Calculated properties

- ZnIr<sub>2</sub>Si<sub>2</sub> (space group P-3m1, No. 164), (0001) facet, 5.5 Å film: GGA-PBE WF 5.05 eV
- Nb<sub>2</sub>AsP (space group Imm2, No. 44), (0 1 0) facet, 5.1 Å film: DFT-LDA WF 4.41 eV
- ZrHf (space group P-6m2, No. 187), (11-20) facet, 4.8 Å film: GGA-PBEsol WF 3.36 eV
- Cu<sub>2</sub>ThSi<sub>2</sub> (space group I4/mmm, No. 139), (1 0 0) facet, 8.2 Å film: r²SCAN WF 4.06 eV
- SrZn2N2 (space group P2/m), (110) surface, 5.1 Å film: vdW-DF WF 2.17 eV
- Ag2CuSn (space group P21/m), (010) surface, 6.9 Å film: rev-vdW-DF2 WF 4.61 eV
- MoWS<sub>2</sub>Te<sub>2</sub>, vanadium on the Mo site in a sheet, under +2.4% of biaxial strain in its plane, 25% V: DFT-LDA WF 5.30 eV
- NbPSe (space group Immm, No. 71), (0 0 1) facet, 18.6 Å film: r²SCAN WF 5.17 eV
- PtCu2 (space group I4/mmm), (001) surface, 4.9 Å film: GGA-PBEsol WF 4.45 eV
- TaSiAs (space group P4/nmm), (100) surface, 5.3 Å film: DFT-LDA WF 4.94 eV
- ZrN (zirconium nitride), (10-10) thin film, about 11 Å thick: GGA-PBE WF 3.95 eV
- Zr<sub>2</sub>Hf<sub>3</sub>N<sub>5</sub> (space group Immm, No. 71), (0 1 0) facet, 6.8 Å film: r²SCAN WF 2.07 eV
- PtGe2, (010) film, about 12 Å thick, with Al for the outermost Ge: GGA-PBEsol WF 4.00 eV
- TaS<sub>2</sub> (tantalum disulfide), 2D form: r²SCAN WF 5.16 eV
- rocksalt scandium nitride (space group Fm-3m, No. 225), (0 0 1) facet, 8.9 Å film: GGA-PBEsol WF 3.55 eV
- PdTa2Te2SSe3, sheet: GGA-PBEsol (remark: doubtful) WF 4.96 eV
- Cu3Au-type Ni<sub>3</sub>Pt, (1 1 1) facet, 10.6 Å film: GGA-PBE WF 5.16 eV
- Ta3CN2 (space group Ama2), (010) surface, 13.5 Å film: GGA-PBE WF 4.75 eV
- CdAgLi<sub>2</sub>, (100) thin film, about 11 Å thick ({110} on the underlying cubic axes), with Mg for the outermost Ag: GGA-PBEsol WF 3.74 eV
- FePt (space group R-3m), (11-20) surface, 8.1 Å film: WC WF 4.63 eV
- WNbSi<sub>4</sub> (space group Cmmm, No. 65), (1 0 0) facet, 9.1 Å film: GGA-PBEsol WF 4.24 eV
- PtBaSb (space group P-6m2, No. 187), (11-20) facet, 11.5 Å film: GGA-PBE WF 3.52 eV
- β-ditantalum nitride, (10-10) facet, 9.1 Å film: r²SCAN WF 4.09 eV
- cubic strontium disilicide, (0 0 1) facet, 4.9 Å film: r²SCAN WF 3.31 eV
- hexagonal tungsten mononitride (space group P-6m2, No. 187), (11-20) facet, 8.5 Å film: vdW-DF-C09 WF 4.35 eV [expt.: WN (phase not stated): work function = 5 eV]
- TaAs<sub>2</sub> (tantalum diarsenide) (space group C2/m, No. 12), (1 1 0) facet, 12.5 Å film: GGA-PBEsol WF 5.03 eV
- ScS (scandium monosulfide), (110) thin film, about 11 Å thick, with La for the outermost Sc: GGA-PBE WF 2.24 eV
- CoFe<sub>2</sub>, (010) thin film, about 8 Å thick ({110} on the underlying cubic axes), with Mn for the outermost Fe: GGA-PBEsol WF 4.92 eV
- NiFe<sub>2</sub> (space group P-3m1, No. 164), (10-10) facet, 16.8 Å film: DFT-LDA WF 4.67 eV
- Cu<sub>2</sub>NiPt (space group Cm, No. 8), (0 1 0) facet, 5.3 Å film: GGA-PBEsol WF 4.80 eV
- HfSTe, V substituting for Hf in a sheet, under +2% of biaxial strain in its plane, 25% V: DFT-LDA (remark: doubtful) WF 5.45 eV
- TiHfSi<sub>2</sub> (space group Pmn2<sub>1</sub>, No. 31), (1 0 0) facet, 5.5 Å film: GGA-PBEsol WF 4.01 eV